Computed values

We ran DFT-r2SCAN on Zn<sub>2</sub>Cd<sub>4</sub>S<sub>3</sub>Te<sub>3</sub> (#8) and found that its hole mass (harmonic mean over directions) is 0.275 m_e.

When a neutral Ga vacancy (7-fold site) in Ba4Ga2O (P21/m) (28-atom cell) is calculated with DFT-PBEsol, the density of states within about 0.4 eV of the Fermi level is 0.822 states/eV per atom.